First-principles data

Calculations on a C atom (bonded to 3 H and C; one of 2 alike) of intact adsorbed Ru(EtCp)2 on clean monoclinic HfO$_2$(001) surface (coverage = 0.95/nm2) with r2SCAN+rVV10 (remark: the surface is metastable, as it has a lower form; partly dissociated, with a bond stretched by over 18%; a bond of the surface opens) yield an interatomic distance between bonded C and H atoms of 1.09 Å, a r(C-C) of 1.53 Å and a height above the topmost non-hydrogen atom of the adsorbate-free surface of 3.1 Å.

Calculations on a C atom (bonded to 3 H, and to Ti of the surface) of intact adsorbed CH3 on clean TiN(100) (coverage = 0.86/nm2) with r2SCAN+rVV10 yield an interatomic distance between bonded C and H atoms of 1.10 Å, an adsorbate–surface C–Ti bond length of 2.16 Å and a height above the topmost non-hydrogen atom of the adsorbate-free surface of 2.3 Å.

Calculations on a C atom (in C12H29O4Zr; bonded to 3 H and C; one of 8 alike) of reacted Zr(OiPr)4 (turned into C12H29O4Zr (with H from the slab, on O)) on (101) surface of α-cristobalite SiO$_2$ with a single-silanol density of 4.9 nm⁻² (coverage = 0.61/nm2) with r2SCAN+rVV10 (remark: other products may be lower) yield an interatomic distance between bonded C and H atoms of 1.09 Å, a r(C-C) of 1.52 Å and a height above the topmost non-hydrogen atom of the adsorbate-free surface of 5.2 Å.

Calculations on a C atom (in CH3; bonded to 3 H, and to Si of the surface) of reacted HfCp2Me2 (split into C11H13FHf (with F from the slab, with no bond to the surface) and CH3 (on Si)) on β-Si3N4(0001) with 6.0 F and 6.0 NH per nm² (coverage 0.67 per nm²) with r2SCAN+rVV10 (remark: other products may be lower) yield an interatomic distance between bonded C and H atoms of 1.09 Å, an adsorbate–surface C–Si bond length of 1.86 Å and a height above the topmost non-hydrogen atom of the adsorbate-free surface of 0.4 Å.

With r2SCAN+rVV10, we obtain for a C atom (in C9H15Pt; bonded to H, 2 C and Pt; one of 3 alike) of the adsorbed product of the step Pt(MeCp)Me3 → C9H15Pt* + H* (Pt(MeCp)Me3 dissociates at a C-H bond of the ring's methyl) on (2×2)-O_fcc/Pt(111) at θ_O = 0.25 (coverage = 0.94/nm2) (remark: the program warned about the relaxation's electronic state; the product may have lower forms) an interatomic distance between bonded C and H atoms of 1.08 Å, a shortest C-C bond distance of 1.40 Å, a maximum bond distance r$_{max}$(C–C) of 1.44 Å, an interatomic distance between bonded C and Pt atoms of 2.33 Å and a height above the topmost non-hydrogen atom of the adsorbate-free surface of 2.0 Å.

With r2SCAN+rVV10, we obtain for a C atom (in C9H17N2Zr; bonded to H, 2 C and Zr; one of 5 alike) of the adsorbed product of the step O-H* + ZrCp(NMe2)3 → O-Zr(C5H5)(NMe2)2* + HNMe2 on hydroxylated w-ZnO(0001) with a bridging OH coverage of 5.6 nm⁻² (coverage = 0.92/nm2) (remark: the slab has an unscreened polarization field; the product may have lower forms) an interatomic distance between bonded C and H atoms of 1.08 Å, a shortest C-C bond distance of 1.41 Å, a maximum bond distance r$_{max}$(C–C) of 1.42 Å, an interatomic distance between bonded C and Zr atoms of 2.58 Å and a height above the topmost non-hydrogen atom of the adsorbate-free surface of 3.7 Å.

With r2SCAN+rVV10, we obtain for a C atom (in C6H14N; bonded to 3 H and C; one of 4 alike) of the adsorbed product of the step SiH3(NiPr2) → SiH3* + NiPr2* on W(110) surface with a 1/2 ML (2×1) oxygen overlayer in threefold sites (coverage = 0.88/nm2) (remark: the product may have lower forms) an interatomic distance between bonded C and H atoms of 1.09 Å, a r(C-C) of 1.53 Å and a height above the topmost non-hydrogen atom of the adsorbate-free surface of 2.7 Å.

With r2SCAN+rVV10, we obtain for a C atom (bonded to H, 2 C and Ru; one of 7 alike) of intact adsorbed Ru(EtCp)2 on clean AlN(10$\bar{1}$0) (coverage = 0.59/nm2) (remark: partly dissociated, with a bond stretched by over 18%) an interatomic distance between bonded C and H atoms of 1.08 Å, a shortest C-C bond distance of 1.42 Å, a maximum bond distance r$_{max}$(C–C) of 1.43 Å, an interatomic distance between bonded C and Ru atoms of 2.15 Å and a height above the topmost non-hydrogen atom of the adsorbate-free surface of 3.7 Å.